Si(110) surface covered with adsorbed chlorine, neutral Pb atom on Si's site, lateral cell area of 1.25 nm²
functional: r²SCAN+rVV10
remark: includes the strain of a crowded layer
mean length of the Pb atom's bonds to the host (in the top atomic layer): 2.60 Å
mean length of the Pb atom's bonds to the host (in the second atomic layer): 2.59 Å
mean length of the Pb atom's bonds to the host (in the third atomic layer): 2.58 Å
mean length of the Pb atom's bonds to the host (in the fourth atomic layer): 2.58 Å
mean length of the Pb atom's bonds to the host (in the sixth atomic layer): 2.58 Å